Simulation summary

We ran scalar-relativistic LDA on an isolated neutral Be–Rb atom pair (lowest electronic state found, spin-unrestricted) (remark: unlike r2SCAN's) and found that its excess of α over β electrons at an interatomic distance of 0.8 Å is 1, its excess of α over β electrons at an interatomic distance of 1.1 Å is 1, its excess of α over β electrons at an interatomic distance of 1.2 Å is 1, its excess of α over β electrons at an interatomic distance of 1.3 Å is 1, its excess of α over β electrons at an interatomic distance of 1.4 Å is 1 and its excess of α over β electrons at an interatomic distance of 1.5 Å is 1.

When an isolated neutral Na–Rb atom pair (lowest electronic state found, spin-unrestricted) is calculated with scalar-relativistic PBE0 (remark: unlike r2SCAN's), the excess of α over β electrons at an interatomic distance of 0.8 Å is 0.00.

We ran scalar-relativistic r²SCAN on an isolated neutral Mg–Sn atom pair (lowest electronic state found, spin-unrestricted) and found that its excess of α over β electrons at an interatomic distance of 2 Å is 2, its excess of α over β electrons at an interatomic distance of 2.2 Å is 2 and its excess of α over β electrons at an interatomic distance of 2.4 Å is 2.

We ran scalar-relativistic LDA on an isolated neutral Cr–Sb atom pair (lowest electronic state found, spin-unrestricted) (remark: unlike r2SCAN's) and found that its excess of α over β electrons at an interatomic distance of 1.2 Å is 1, its excess of α over β electrons at an interatomic distance of 1.3 Å is 1, its excess of α over β electrons at an interatomic distance of 1.4 Å is 3 and its excess of α over β electrons at an interatomic distance of 1.5 Å is 3.

When an isolated neutral Ni–Se atom pair (lowest electronic state found, spin-unrestricted) is calculated with scalar-relativistic r²SCAN, the excess of α over β electrons at an interatomic distance of 0.6 Å is 0.00, the excess of α over β electrons at an interatomic distance of 0.7 Å is 0.00, the excess of α over β electrons at an interatomic distance of 0.8 Å is 0.00, the excess of α over β electrons at an interatomic distance of 0.9 Å is 0.00, the excess of α over β electrons at an interatomic distance of 1 Å is 0.00 and the excess of α over β electrons at an interatomic distance of 1.1 Å is 2.

When an isolated neutral Cu–Hf atom pair (lowest electronic state found, spin-unrestricted) is calculated with scalar-relativistic r²SCAN, the excess of α over β electrons at an interatomic distance of 0.8 Å is 3, the excess of α over β electrons at an interatomic distance of 0.9 Å is 3, the excess of α over β electrons at an interatomic distance of 1 Å is 3, the excess of α over β electrons at an interatomic distance of 1.1 Å is 3, the excess of α over β electrons at an interatomic distance of 1.2 Å is 3 and the excess of α over β electrons at an interatomic distance of 1.3 Å is 3.

When an isolated neutral Ba–Au atom pair (lowest electronic state found, spin-unrestricted) is calculated with scalar-relativistic r²SCAN, the excess of α over β electrons at an interatomic distance of 0.9 Å is 1, the excess of α over β electrons at an interatomic distance of 1 Å is 1, the excess of α over β electrons at an interatomic distance of 1.1 Å is 1, the excess of α over β electrons at an interatomic distance of 1.2 Å is 1, the excess of α over β electrons at an interatomic distance of 1.3 Å is 1 and the excess of α over β electrons at an interatomic distance of 1.4 Å is 1.

We ran scalar-relativistic CCSD(T) on an isolated neutral Mo–Cs atom pair (lowest electronic state found, spin-unrestricted) (remark: unlike r2SCAN's) and found that its excess of α over β electrons at an interatomic distance of 1.2 Å is 1.

We ran scalar-relativistic r²SCAN on an isolated neutral Zr–Re atom pair (lowest electronic state found, spin-unrestricted) and found that its excess of α over β electrons at an interatomic distance of 1.4 Å is 1, its excess of α over β electrons at an interatomic distance of 1.5 Å is 1, its excess of α over β electrons at an interatomic distance of 1.6 Å is 1, its excess of α over β electrons at an interatomic distance of 1.8 Å is 1 and its excess of α over β electrons at an interatomic distance of 2 Å is 1.

When an isolated neutral Co–Y atom pair (lowest electronic state found, spin-unrestricted) is calculated with scalar-relativistic Hartree-Fock (remark: unlike r2SCAN's), the excess of α over β electrons at an interatomic distance of 1.8 Å is 2 and the excess of α over β electrons at an interatomic distance of 2 Å is 2.

When an isolated neutral Fe–Ru atom pair (lowest electronic state found, spin-unrestricted) is calculated with scalar-relativistic r²SCAN, the excess of α over β electrons at an interatomic distance of 0.25 Å is 2, the excess of α over β electrons at an interatomic distance of 0.3 Å is 0.00, the excess of α over β electrons at an interatomic distance of 0.35 Å is 0.00, the excess of α over β electrons at an interatomic distance of 0.4 Å is 2, the excess of α over β electrons at an interatomic distance of 0.45 Å is 2 and the excess of α over β electrons at an interatomic distance of 0.5 Å is 2.

When an isolated neutral Se–Kr atom pair (lowest electronic state found, spin-unrestricted) is calculated with scalar-relativistic r²SCAN, the excess of α over β electrons at an interatomic distance of 0.3 Å is 2, the excess of α over β electrons at an interatomic distance of 0.35 Å is 2, the excess of α over β electrons at an interatomic distance of 0.4 Å is 2, the excess of α over β electrons at an interatomic distance of 0.45 Å is 2, the excess of α over β electrons at an interatomic distance of 0.5 Å is 2 and the excess of α over β electrons at an interatomic distance of 0.6 Å is 4.

We ran scalar-relativistic r²SCAN on an isolated neutral Ca–Ir atom pair (lowest electronic state found, spin-unrestricted) and found that its excess of α over β electrons at an interatomic distance of 0.7 Å is 1, its excess of α over β electrons at an interatomic distance of 0.8 Å is 1, its excess of α over β electrons at an interatomic distance of 0.9 Å is 1, its excess of α over β electrons at an interatomic distance of 1 Å is 1, its excess of α over β electrons at an interatomic distance of 1.1 Å is 1 and its excess of α over β electrons at an interatomic distance of 1.2 Å is 1.

When an isolated neutral Mg–Cr atom pair (lowest electronic state found, spin-unrestricted) is calculated with scalar-relativistic r²SCAN (remark: spin-contaminated, so the true ground state's may differ), the excess of α over β electrons at an interatomic distance of 1.2 Å is 2, the excess of α over β electrons at an interatomic distance of 1.3 Å is 4, the excess of α over β electrons at an interatomic distance of 1.4 Å is 4 and the excess of α over β electrons at an interatomic distance of 1.5 Å is 4.

When an isolated neutral O–W atom pair (lowest electronic state found, spin-unrestricted) is calculated with scalar-relativistic r²SCAN, the excess of α over β electrons at an interatomic distance of 0.2 Å is 0.00, the excess of α over β electrons at an interatomic distance of 0.25 Å is 0.00, the excess of α over β electrons at an interatomic distance of 0.3 Å is 0.00, the excess of α over β electrons at an interatomic distance of 0.35 Å is 0.00, the excess of α over β electrons at an interatomic distance of 0.4 Å is 0.00 and the excess of α over β electrons at an interatomic distance of 0.45 Å is 0.00.

When an isolated pair of neutral H and Cs atoms (lowest electronic state found, spin-unrestricted) is calculated with scalar-relativistic r²SCAN (remark: spin-contaminated, so the true ground state's may differ), the excess of α over β electrons at an interatomic distance of 0.45 Å is 0.00, the excess of α over β electrons at an interatomic distance of 0.5 Å is 0.00 and the excess of α over β electrons at an interatomic distance of 0.8 Å is 0.00.